Computed values

We ran PBEsol ΔSCF on r2SCAN+rVV10 geometries on an F atom (bonded to Hf, and to Ru of the surface; one of 3 alike) of intact adsorbed HfF4 on bare (0001)-oriented ruthenium surface (θ = 0.99 nm⁻²) (remark: not checked against measurements) and found that its ΔBE(F 1s) vs. F bonded to Hf in HfF₄(g) (adsorbate-free surface work function Φ added) is -3.39 eV.